Calculated properties

crystal  system  method  result
cyclo[C(CH2CH3)(SiH3)CHCHCHCH] adsorbed on Ni/Si-terminated NiSi(010) (axes b < a < c)  -  rev-vdW-DF2  longest Si–H bond in the adsorbed species 1.73 Å
adsorbed Si2H6 on the silicon-terminated (111) surface of CoSi2 already bearing 5.4 SiCl per square nanometer  surface cell area 1.12 nm²  rev-vdW-DF2  longest Si–H bond in the adsorbed species 1.50 Å; Si–Si bond length in the adsorbate 2.35 Å